Simulation summary

r2SCAN+rVV10 predicts that the band of the antisymmetric Si-H stretch of SiH3 bonded to Si (one mode per cell) at the reacting site after the step Si2H6(g) → Si2H5* + H* (at the two atoms of one dimer (bare Si and bare C)) on clean Si(001)-(2×1) surface (computational cell 2.4 nm² in area) (remark: not checked against measurements; this method's intensities are noisy on Si and Ge, and weak ones by twofold or more; the product may have lower forms) has an infrared intensity per cell for polarization perpendicular to the surface of 40 km/mol.

GGA-PBEsol predicts that the band of the antisymmetric Si-C stretch of CH3 bonded to Si (mixed with the rock of CH3 bonded to Si; skeletal bend at Si bonded to two C, N and O; one mode per cell) at the reacting site after the step O-H* + SiMe2(NMe2)2 → O-SiMe2(NMe2)* + HNMe2 on α-cristobalite SiO2(101) surface with 4.9 single silanol groups per nm² (computational cell 1.6 nm² in area) (remark: not checked against measurements; the product may have lower forms; rough, from few k-points) has an IR band intensity per simulation cell (sum over both field directions parallel to the surface) of 110 km/mol.